reaction MoO2Cl2* + H* → MoO2Cl* + HCl* on Mo/Si-terminated tetragonal MoSi2(110) by harmonic transition-state theory on optB88-vdW//rev-vdW-DF2 (remark: the same calculation in rev-vdW-DF2 missed its lab check on barriers; probably too high; only an estimate, as no saddle converged) => log10 of the forward rate constant in s⁻¹ at 200 °C, per site at unit coverages -3.3, log10 of the forward rate constant in s⁻¹ at 300 °C, per site at unit coverages -0.1, log10 of the forward rate constant in s⁻¹ at 400 °C, per site at unit coverages 2.2, common logarithm of the rate constant of the back reaction in s⁻¹ per site, at 300 °C and unit coverages 10.4
gaseous SiMeF3, name: trifluoro(methyl)silane by binary-encounter-Bethe (BEB) theory on Hartree-Fock orbitals with an ωB97M-V threshold (remark: not checked against measurements) => total ionization cross section at an incident electron energy of 15 eV 0.120 Å², total ionization cross section at an incident electron energy of 20 eV 0.940 Å², total ionization cross section at an incident electron energy of 30 eV 3.39 Å², total ionization cross section at an incident electron energy of 50 eV 6.02 Å², total ionization cross section at an incident electron energy of 70 eV 7.05 Å², total ionization cross section at an incident electron energy of 100 eV 7.43 Å²
Cl_S in free-standing monolayer 2H-WS2 under 2% biaxial compressive strain by DFT-HSE06 (remark: such values missed their lab check) => E(+1/0) - E_VBM 1.54 eV, E_CBM - E(+1/0) 1.01 eV, vacuum-referenced (+1/0) charge transition level -4.50 eV, E(0/-1) - E_VBM 2.30 eV, E_CBM - E(0/-1) 0.25 eV, vacuum-referenced (0/-1) charge transition level -3.73 eV
Si0.5Ge0.5(100)-(2×1), with one Cl on each dimer atom, B2H6 adsorbed, 1.22 nm² cell, gas at 10 Pa by transition-state theory on r²SCAN+rVV10 (remark: not checked against measurements; one random arrangement of the alloy) => log10(equilibrium coverage) of the molecularly adsorbed species at 250 °C, as a fraction of sites and with reactions neglected -8.7
a-InGaZnO4 at a low density of 5.24 g/cm³, Ga atom (bonded to 4 O at 1.81 to 1.94 Å), melt-quench model no. 7, without defects by r²SCAN with semicore states (remark: such values missed their lab check; a learned potential made the glass; the sign means little, as η is near 1) => nuclear quadrupole coupling constant C_Q of ⁷¹Ga 25.4 MHz
reaction Ru(PhEt)(chd)* + O* → Ru(cyclo[CH2CHCHCHCHCH])(PhEt)* + OH* on Ru(10-15), PhEt: ethylbenzene, chd: 1,3-cyclohexadiene by harmonic transition-state theory on RPBE//rev-vdW-DF2 (remark: the barrier may be far too high, as the path may not begin at the reactant's lowest pose) => common logarithm of the rate constant of the back reaction in s⁻¹ per site, at 300 °C and unit coverages 0.5
rhombohedral LaAlO3 [R-3c], vacancy of La, charge -3 by DFT-r2SCAN (remark: such values missed their lab check, which had only other elements) => ΔEB(Al 2p) relative to the perfect crystal (initial state, mean of 5 atoms 3.2 Å from the defect centre) -0.30 eV
gaseous SO2F2, name: sulfuryl fluoride by binary-encounter-Bethe (BEB) theory on Hartree-Fock orbitals with an ωB97M-V threshold (remark: not checked against measurements) => electron collisional ionisation rate coefficient in a Maxwellian plasma with kT_e = 2 eV 1.3e-17 m³/s, electron collisional ionisation rate coefficient in a Maxwellian plasma with kT_e = 3 eV 2.2e-16 m³/s, electron collisional ionisation rate coefficient in a Maxwellian plasma with kT_e = 5 eV 2.6e-15 m³/s, electron collisional ionisation rate coefficient in a Maxwellian plasma with kT_e = 10 eV 2.3e-14 m³/s